## AlInAu [P4/nmm, no. 129]
r2SCAN results
absorption of a small sphere in water (400 to 700 nm): 13 μm²/μm³
absorption of a small sphere in water (700 to 1350 nm): 5.2 μm²/μm³

## RhNi4La2Si3 [P-4m2, no. 115]
r2SCAN results
absorption of a small sphere in water (400 to 700 nm): 19 μm²/μm³
absorption of a small sphere in water (700 to 1350 nm): 6.0 μm²/μm³